According to r2SCAN, V_O defect in the interface region of a-HfO2 on a-In2O3 (d_int = 6.5 Å (in a-In2O3, from interface #1)) (remark: one site in one model; one charge is only metastable; the glass itself may hold the carrier; a lower structure may be missing; the same calculation in HSE06 missed its lab check) has a transition level above valence band of amorphous In2O3 (+2/+1) of 1.67 eV and a transition level above valence band of amorphous In2O3 (+2/0) of 1.66 eV.